Computed values

r2SCAN+U gives K3FeO3 (C2/m) a band gap pressure coefficient of 33.5 meV/GPa, a calculated dE_g/d ln V of -1.41 eV, a calculated V(∂Eg^dir/∂V) of -1.41 eV, a volume dependence of the magnetic moment, ∂ln m/∂ln V of 0.04 and a K of 42.2 GPa. r²SCAN gives recoil-free γ-ray resonance absorption by ruthenium-99 in Hf5Ru6Sb (Immm) a ⟨δ⟩ relative to Ru metal of -0.29 mm/s.